Simulation summary

compound & case & method & remark & result \\
\hline
(101)-oriented α-cristobalite SiO$_2$ with a single-silanol surface concentration of 4.9 × 10¹⁴ cm⁻² & O atom (in C3H9O3Si; bonded to C and Si; accepting an H bond from O; one of 3 alike) of the adsorbed product of the step O-H* + SiPh(OMe)3 → O-Si(OMe)3* + C6H6, coverage 0.61 per nm² & PBEsol ΔSCF on r²SCAN+rVV10 geometries & not checked against measurements; the product may have lower forms & core-level O 1s binding-energy shift (relative to O bonded to C and Si in gaseous SiPh(OMe)3) 0.68 eV \\
amorphous InGaZnO4 of low density (5.53 g/cm³) & O atom (bonded to 3 In and 1 Ga; to 3 In without the defect; 3.59 Å from the defect) at interstitial H (charge -1; as H on metal; nearest metals Zn at 1.6 Å, Zn at 1.7 Å, In at 3.2 Å, In at 3.4 Å and Zn at 3.4 Å) & r²SCAN & such values missed their lab check; a learned potential made the glass; usually not the lowest form at this charge & C_Q (e²qQ/h) of ¹⁷O -3.41 MHz; asymmetry parameter η of the electric field gradient tensor 0.78 \\
C$_6$H$_6$* + O* → cyclo[CCHCHCHCHCH]* + OH* on the Ru(0001) surface & - & optB88-vdW//rev-vdW-DF2 & the same calculation in rev-vdW-DF2 missed its lab check & activation energy E$_a$ (reference: reactants adsorbed separately) 1.88 eV \\
otherwise clean Si(001)-2×1 under −1.5% in-plane strain & reaction BH2* → BH* + H* (decomposition of an adsorbed fragment; the group's H moves to a surface Si atom that is three or more bonds from its site, and its B atom bonds to a surface Si atom that is two bonds from its site) at the two atoms of one dimer (Si-BH2 and Si-H), 2.29 nm² cell & r²SCAN+rVV10 & a state with two lone dangling bonds may have a lower, spin-polarized form; the initial surface has a lower form; the surface rearranged as it relaxed & zero-point energy correction to the reaction energy -0.01 eV \\